Simulation summary

When the (001) surface of calcium carbonate (P-1) (thickness t = 18.7 Å) is calculated with HSE06, the surface energy is 0.37 J/m2. In experiments on CaCO3 (R-3c), the surface energy is 0.23 J/m² (single crystal, solid-vapour).

We ran PBEsol+SOC on the (100) surface of Hf2Co2Au (P4/mbm) (thickness t = 3.5 Å) (remark: doubtful: it includes the strain energy of another functional's geometry) and found that its surface energy is 2.18 J/m2.

We ran HISS+SOC on the (010) surface of ordered GaP0.2As0.6Sb0.2 (Cm) (thickness t = 4.0 Å) (remark: doubtful: it includes the strain energy of another functional's geometry) and found that its surface energy is 0.56 J/m2.

We ran PET-OMat-S (machine-learned potential) on the (100) surface of Nb4W5 (I4/mmm) (thickness t = 19.2 Å) and found that its surface energy is 3.37 J/m2.

When the (110) surface of chalcopyrite Ga0.5Al0.5As (thickness t = 14.0 Å) is calculated with PBEsol, the surface energy is 0.77 J/m2.

When the (110) surface of AgInBi (F-43m) (4.8 Å film) is calculated with PBEsol+D3(BJ) (remark: doubtful: it includes the strain energy of another functional's geometry), the surface energy is 0.84 J/m2.

We ran PET-OMat-S (machine-learned potential) on the (110) surface of CaCoTeO5 (C2/c) (thickness t = 10.1 Å) and found that its surface energy is 0.68 J/m2.

We ran LDA on the (110) surface of Y2PdGa (P4/mmm) (12.4 Å film) (remark: doubtful: it includes the strain energy of another functional's geometry) and found that its surface energy is 1.28 J/m2.